{"formula": "amorphous Ga-Zn oxide (Ga:Zn = 1:5)", "case": "Zn atom (bonded to 4 O; 2.44 Å from the defect) (the lower in coupling of 2 such) at interstitial H (charge +1; as a hydroxyl; nearest metals Zn at 2.4 Å, Zn at 2.4 Å, Zn at 2.5 Å, Zn at 2.6 Å and Zn at 2.8 Å)", "xc": "LAK on r2SCAN geometries", "remark": "such values missed their lab check; a learned potential made the glass; includes a lasting rearrangement of the glass", "nuclear quadrupole coupling constant C_Q of ⁶⁷Zn [MHz]": 17.1}
{"formula": "dissociation of adsorbed CHCCHCC into adsorbed CHCC and CHC on the Al/Co-terminated CoAl(110) surface bearing 6.6 O atoms per nm²", "case": "A = 0.91 nm²", "xc": "optB88-vdW//rev-vdW-DF2", "remark": "not checked against measurements; the layer rearranges into a higher form than its reference, and a lower one may exist", "ΔEr (each adsorbed species calculated separately) [eV]": -0.38}